compound  space group  theory  remark  formation energy [eV/atom]
Pb2TeSe6  C2/m  SOGGA  doubtful: it includes the strain energy of another functional's geometry  -0.1